Calculated properties

compound, space group, system, method, result
Hg3TeS2, "Imm2, orthorhombic", temperature: 300, scattering in proportion to the density of states in r2SCAN with spin-orbit coupling, "S (undoped, T = 300 K, τ⁻¹ ∝ DOS) -157 μV/K"
NaKAs2H4, "I4/mcm, tetragonal", -, r2SCAN+rVV10, computed smallest direct gap 2.56 eV
Ba4Sb6Te9S4, "C2/m, monoclinic", -, r2SCAN, ΔE_f -0.9 eV/atom
Pd3Ti, "I4/mmm, tetragonal", -, PBEsol, ρ_ph(300 K) along the most conductive axis 8.40 uOhm cm; ratio of the resistivity along the least conductive direction to that along the most conductive 4.02; ρ_ph(77 K) from Ziman's resistivity formula 1.54 uOhm cm; temperature coefficient of resistivity (TCR) due to electron-phonon scattering at 300 K 0.368 % per K; τ_Drude(300 K) 41.8 fs; ħω_p (PBEsol) 3.23 eV
NbSr2O4, "P4/mmm, tetragonal", -, r2SCAN+rVV10, plasma frequency spread Δω_p (max − min) 3.59 eV
ZnBaSbF, "P4/nmm, tetragonal", -, HSE06, magnetic moment 0.0 μB per atom
MnMgSeS, "Pmm2, orthorhombic", -, r2SCAN, maximum magnetic moment on an individual atom 4.19 μ_B; magnetisation μ_0M 0.00 T; E(lowest non-FM order) − E(FM) -90 meV per magnetic atom
Ir4Ba3Ge4, "I-43m, cubic", -, r2SCAN, magnetic moment 0.0 μB per atom
HgCuBiS3, "Pc, monoclinic", -, "r2SCAN+rVV10, averaged at 300 K", avg. m_h* 1.64 m₀
ordered LiSb0.5As0.5, "P212121, orthorhombic", no spin, r2SCAN, volume 21 Å³ per atom
LiBePdBr5, Cm, -, r2SCAN, high-frequency dielectric constant 4.13
CaS2C2N2, "P-4m2, tetragonal", -, r2SCAN, crystallographic density D_x 2.01 g/cm^3; formation energy with respect to competing phases 280 meV atom⁻¹; E_coh 5.11 eV/atom
PdSrGe3, "I4mm, tetragonal", -, r2SCAN, magnetic moment 0.0 μB per atom
Rh4MgY, "F-43m, cubic", -, r2SCAN, crystallographic density D_x 8.68 g/cm^3; formation energy with respect to competing phases 4 meV atom⁻¹; E_coh 5.14 eV/atom; total DOS at the Fermi energy 0.69 per eV per atom
KNaSn2O3, P1, -, PBEsol, computed smallest direct gap 1.67 eV
cubic perovskite MgAgF3, "Pm-3m, cubic", -, HSE06, ΔE_f -2.6 eV/atom